Simulation summary

| Formula | System | Method | Remark | Result |
|---|---|---|---|---|
| gaseous Ir(O)H2 | name: dihydridooxoiridium | ωB97X-D3(BJ) | - | Hirshfeld charge of the iridium atom 0.30 e; Hirshfeld charge of the oxygen atom -0.24 e; Hirshfeld charge q(H) per atom -0.03 e; Hirshfeld spin on Ir 0.64; Hirshfeld spin on O 0.36; Hirshfeld spin population per H atom 0.00 |
| the gas-phase reaction Co(iPr-amd)2 → CoH(iPr-amd) + CH3CH(CH3)NC(CH3)NC(CH3)CH3 | iPr-amd: N,N'-diisopropylacetamidinate | PBE0-D3(BJ) | - | TS imaginary mode frequency (absolute value) 441 cm-1; dTS(C-H), breaking bond 1.904 Å; dTS(Co-N), breaking bond 2.742 Å; length of the forming Co-H bond in the transition state 1.631 Å |
| the reaction 3/4 Ni2Si(s) + SiH3Cl(g) → 3/2 NiSi(s) + 1/4 SiCl4(g) + 3/2 H2(g) | - | rev-vdW-DF2 | not checked against measurements | ZPE-uncorrected reaction energy (electronic energies only) -0.48 eV; free energy change of the reaction at 200 °C, 1 bar of each gas -0.79 eV; free energy change of the reaction at 300 °C, 1 bar of each gas -0.85 eV; free energy change of the reaction at 400 °C, 1 bar of each gas -0.90 eV |
| monoclinic gallium sesquioxide | gallium-site beryllium, 4i Wyckoff site, 4 O neighbours, mean distance 1.85 Å, most favourable growth conditions, Δμ_Be = -4.85 eV and Δμ_Ga = -3.57 eV relative to the elemental phases | r2SCAN with HSE06 band edges | not checked against measurements | E_form at the VBM (q = +3) 1.98 eV; E_form at the VBM (q = +1) 1.68 eV; E_form at the VBM (q = -1) 3.53 eV; formation energy for EF in the middle of the band gap 1.43 eV |
| POF3 on Ru(0001) | - | rev-vdW-DF2 | this method missed its lab check; some starts fell apart, so it may be short-lived | surface binding energy of the adsorbate, Eb (negative if bound) -0.94 eV; ΔEf [H2O(g)/PH3(g)/HF(g)/H2(g) reference] -2.69 eV |
| SiO2 on the basal planes of 4H-SiC | O atom (bonded to 2 Si at 1.62 to 1.63 Å with an angle of 145°; 3.5 Å from the defect's centre; 3.8 Å into the amorphous SiO2 from the interface at the Si face (0001) of 4H-SiC) at a Si dangling bond (backed by three O) (charge -1; 4.7 Å into the amorphous SiO2 from the interface at the Si face (0001) of 4H-SiC) in a stack | r2SCAN ΔSCF on HSE06 geometries | atoms' shifts narrowly missed their lab check; one small model of the interface | change in the same atom's O 1s binding energy on introducing the defect -0.95 eV |
| reaction InH(NH2)(g) + e⁻ → InH⁺(g) + NH2(g) + 2e⁻ | - | PBE0-D3(BJ)//ωB97X-D3(BJ) | not checked against measurements | minimum energy thermochemically required for the reaction at 0 K 9.56 eV |
| bare TiN(100) | reaction [C2H3O2]* + Mo(C6H6)2 → [C2H3O2]Mo(C6H6)* + C6H6 at a full inhibitor layer of acetic acid (bound by AcOH → C2H3O2* + ½ H2; 5.6 per nm²), less one molecule per cell,, 1.78 nm² cell, gas at 10 Pa | transition-state theory on r2SCAN+rVV10 | not checked against measurements; from a constrained structure, not a true saddle; with estimated vibrations | Arrhenius activation energy for reaction from the adsorbed state (250 °C) 3.59 eV; log10 of the prefactor of the reaction from the adsorbed state in s⁻¹ at 250 °C 12.7; lg(k/s⁻¹) for the reaction starting from the adsorbed state, 250 °C -21.8 |
| bare Co(0001) surface | Cl atom (in Cl3MoO; bonded to Mo, and to Co of the surface; one of 2 alike) of the adsorbed product of the step MoOCl4 → MoOCl3* + Cl*, 1.19 nm⁻² coverage | PBEsol ΔSCF on r2SCAN+rVV10 geometries | its lab check passed, but had no case like this; the product may have lower forms | Cl 2p3/2 binding energy (referenced to the Fermi level, calibrated to one measured line) 198.57 eV |
| H2* → 2 H* on C6H6-precovered Mo(110) (2.3 C6H6/nm²) | simulation cell of 1.75 nm² in the surface plane | harmonic transition-state theory on r2SCAN+rVV10//rev-vdW-DF2 | the same calculation in rev-vdW-DF2 missed its lab check on clean surfaces' barriers | log10 kb (s⁻¹ per site, unit coverages) at 300 °C 4.4; log₁₀ of the reaction probability per gas-surface collision at 300 °C, without blocking by the layer 0.0 |
| monoclinic (P21/c) ZrO2 with Yb on 12.5% of the cation sites and compensating vacancies on 3.12% of the O sites | stress-free, one quasi-random Zr28Yb4O62 cell | DFT (LDA) | not checked against measurements | shortest cell edge in the pseudocubic setting 5.125 Å; middle pseudocubic lattice parameter 5.193 Å; longest pseudocubic axis 5.250 Å |
| gaseous PhCOOH | name: benzoic acid | r2SCAN-D4//ωB97X-D3(BJ) | not checked against measurements | vertical detachment energy of the anion 0.52 eV |
| amorphous InGaZnO4 generated with a cooling rate of 270 K/ps | In atom (bonded to 6 O; 3.31 Å from the defect) at interstitial H (charge -1; as H on metal; nearest metals Zn at 1.7 Å, In at 1.8 Å, Ga at 2.5 Å, Zn at 3.3 Å and Zn at 3.3 Å) | DFT (r2SCAN) | such values missed their lab check, which had only other elements; a learned potential made the glass; usually not the lowest form at this charge | ¹¹⁵In NMR quadrupolar coupling parameter C_Q -147 MHz; EFG asymmetry parameter η 0.34 |
| pristine Cu(111) | acetic acid adsorbed, lateral cell area: 0.88 nm² | optB88-vdW//r2SCAN+rVV10 | not checked against measurements | molecular E_ads, negative for exothermic adsorption -0.53 eV |
| W_6 on clean Si(100)-p(2×2) with buckled dimers | non-reacted adsorption configuration | HSE06+D3(BJ)//r2SCAN+rVV10 | the same calculation in r2SCAN+rVV10 missed its lab check; an atom lies within the surface; rests on an intact structure that is metastable against reacting with the surface; the program warned about an electronic state; the flat form isn't level | energy of the heaped or upright form less the flat-lying form -1.45 eV |
| the asymmetric 49.1° tilt grain boundary about [111], (0 1 -1)/(-4 5 -1) in fcc Ir | - | PBEsol + Landauer transport | the same calculation in r2SCAN missed its lab check; a form of nearly equal energy has another resistance | areal resistance 0.568 fΩ m²; electron reflection coefficient R (mean), (0 1 -1) side incidence 52.9 %; electron reflection coefficient R (mean), (-4 5 -1) side incidence 54.0 %; Landauer–Büttiker conductance per unit area 0.9423 ×10¹⁵ S/m² |
| gaseous GeCl4(PMe3) | name: tetrachloro(trimethylphosphine)germanium | ωB97X-D3(BJ) | - | zero point energy (ZPE) 3.312 eV |
| tetragonal ZrO2 (P42/nmc) | -1% biaxial strain relative to the polar phase's (111) plane, lowest-energy orientation for this phase | DFT (r2SCAN) | the same calculation in r2SCAN+rVV10 missed its lab check | mean static relative permittivity at constant strain 59.7; strain-clamped static relative permittivity normal to the film, c axis at about 55° to the normal 80.4; smallest principal value of εr^S (static) 18.0; intermediate principal component of the static permittivity tensor (clamped) 53.0; largest principal low-frequency dielectric constant, clamped (fixed strain) 108.3 |
| m-hafnium(IV) oxide | oxygen-site arsenic, three-coordinate oxygen site with arsenic relaxed off center, charge state -1, defect density 1 × 10^20 cm^-3, without electron-phonon scattering, orientationally averaged | r2SCAN + T-matrix and Boltzmann transport | this method missed its lab check on dopants that give free carriers; the defect's scattering is probably a little low; the host's anharmonic force constants fit less well than usual | thermal conductivity (lattice part, 200 K) 13.1 W/(m·K); thermal conductivity (lattice part, 400 K) 7.45 W/(m·K); thermal conductivity (lattice part, 600 K) 5.39 W/(m·K) |
| 180°-twisted (antiparallel) HfS2 bilayer whose stacking slides from AbC AcB to AbC BaC | compressed along the stacking direction at 8 GPa, stacking written bottom first, anions in caps | DFT (LDA) | the same calculation in r2SCAN+rVV10 missed its lab check | shear DW width (FK model) 2.26 nm |
| gaseous TaH5 | name: tantalum pentahydride | ωB97M-V//ωB97X-D3(BJ) | not checked against measurements | vertical ionisation energy (VIE) 11.06 eV; adiabatic ionization potential with rearrangement of the cation 8.52 eV; vertical EA 1.14 eV; AEA 1.40 eV; vertical detachment energy of the anion 1.68 eV |
| amorphous In-Ga-Zn-O (In:Ga:Zn = 3:1:2) | Zn atom (neighbours O at 1.95, 1.98, 1.99 and 2.48 Å; H at 1.77 Å; nearest metal Zn at 2.89 Å; 1.77 Å from the defect) at interstitial H (charge -1; as H on metal; nearest metals Zn at 1.8 Å, In at 1.9 Å, Zn at 2.5 Å, In at 2.7 Å and Ga at 3.3 Å) | LAK on r2SCAN geometries | such values missed their lab check; a learned potential made the glass; usually not the lowest form at this charge; includes a lasting rearrangement of the glass | C_Q(⁶⁷Zn) 17.1 MHz; EFG asymmetry parameter η 0.77 |
| the product complex of the gas-phase ligand exchange SiH3N(CH3)2 + Al(CH3)3 → SiH2(CH3)(N(CH3)2) + AlH(CH3)2 | singlet | ωB97M-V//ωB97X-D3(BJ) | not checked against measurements | enthalpy minus the summed enthalpies of the isolated reactants, all at 298 K -110.6 kJ mol⁻¹ |
| a 5-layer stack of WSe2 in AbA BcB AbA BaB CbC stacking | sites lettered from the bottom, anions in capitals | r2SCAN+rVV10 | not checked against measurements | Ev(Γ) vs. top-surface vacuum level -5.005 eV; contribution of layer 1 from the bottom to the valence band maximum 8 %; contribution of layer 2 from the bottom to the valence band maximum 36 %; contribution of layer 3 from the bottom to the valence band maximum 36 %; contribution of layer 4 from the bottom to the valence band maximum 17 %; contribution of layer 5 from the bottom to the valence band maximum 3 % |